Computed values

CSSc$_{2}$ in P6$_{3}$/mmc, Sb incorporated on the S sublattice, 1/8 substitution by MS-B86bl (remark: doubtful: it includes the strain energy of another functional's geometry) -> substitution energy 4.04 eV
Sr2Cu3Se2O2 in I4/mmm, neutral Se vacancy, 36-atom cell, from the pure elements by r²SCAN (remark: doubtful: a missing or small moment may come from starting with too little spin, or none) -> formation energy 3.03 eV
MnNi$_{2}$Zn in P4/mmm, neutral Ni vacancy, 32 atoms/cell by r²SCAN -> mean outward shift of the defect site's first shell of neighbours -0.018 Å, largest shift of a host atom 0.066 Å
gadolinium monosilicide, slab cut parallel to the (010) plane, thickness of about 8 Å, with substitution of the outermost Gd by Zr by HSE06 -> density of states within about 0.2 eV of the Fermi level 0.273 states/eV per atom, spin polarisation near the Fermi level 24.32 %, largest spin moment on one atom 7.117 μB
ClGdO$_{4}$W in C2/m, Te incorporated on the Cl sublattice, 1/4 substitution by r²SCAN -> net spin moment of the cell 29 μB, largest spin moment on one atom 6.764 μB
YAu3Ga2 in P-1, neutral Ga interstitial, 24-atom cell, from the pure elements by HSE06 (remark: doubtful: it includes the strain energy of another functional's geometry) -> formation energy 1.01 eV
B$_{2}$La in P6/mmm by GGA-PBEsol -> volume 13.3 Å³ per atom
Cr$_{2}$GaO$_{8}$Rb in C2/m, vanadium incorporated on the Cr sublattice, 1/6 substitution by HSE06 -> lattice constant a 8.899 Å, lattice constant b 5.440 Å, lattice constant c 8.123 Å, mean distance from the doped site to its 4 nearest neighbours 1.699 Å, change in volume per atom 1.344 %
GaAlTe3 in Cc, (010) surface, 12.6 Å film by HLE17 -> ionization energy 6.21 eV
TeZr$_{2}$ in C2/m, neutral Te vacancy (site 2 of 2), Zr-rich case, periodic cell with 36 atoms by HSE06 (remark: doubtful: it includes the strain energy of another functional's geometry) -> formation energy 1.48 eV
Ni3V2O8 in Cmce, Co substituting for V, 1 in 4 by HLE16 -> net spin moment of the cell 18 μB, largest spin moment on one atom 2.773 μB
C$_{4}$Ge$_{7}$Si in P3m1, neutral C vacancy (site 4 of 4), 36 atoms per supercell, pure elements as reference by HSE06 (remark: doubtful: it includes the strain energy of another functional's geometry) -> formation energy 1.14 eV